First-principles data

1. SnSiGe2 [P3m1], -1.5% uniaxial strain along [11-20]: LDA electronic DOS in a window of about ±0.2 eV centered on the Fermi energy 0.069 states/eV per atom, total energy per atom referenced to zero strain 1.863 meV atom⁻¹, applied uniaxial stress (σ > 0 for tension) -1.618 GPa
2. rhombohedral MoTiLi<sub>2</sub>O<sub>6</sub> [R3, No. 146]: PBEsol hole effective mass (harmonic mean over directions) 2.062 m0